Computed values

DFT-HSE06 predicts that a Mg-vacancy complex in cubic diamond (C) (charge -2, spin 1, about D3d symmetry, nucleus: C with 4 C at 1.50 to 1.55 Å, 1.5 Å from the atom with the most spin, mean of 6 alike) has a ¹³C hyperfine A-tensor eigenvalue closest to zero of -4.27 MHz, a ¹³C hyperfine principal value A2 (intermediate in magnitude) of -5.35 MHz, a largest-magnitude principal value of the ¹³C hyperfine tensor of -5.58 MHz and a part of the ¹³C hyperfine constant a_iso due to core-electron spin polarization of 0.50 MHz.

DFT-HSE06 gives Zn on Si's site in 4H-SiC in P63mc (4H polytype, charge -1, spin 1/2, on the hexagonal site of Si, about Cs symmetry, nucleus: C with 4 Si at 1.88 to 1.90 Å, 6.32 Å from the atom with the most spin, mean of 2 alike) a ¹³C hyperfine A-tensor eigenvalue closest to zero of 1.18 MHz, a ¹³C hyperfine principal value A2 (intermediate in magnitude) of 1.21 MHz, a largest-magnitude principal value of the ¹³C hyperfine tensor of 9.13 MHz and a part of the ¹³C hyperfine constant a_iso due to core-electron spin polarization of -2.92 MHz.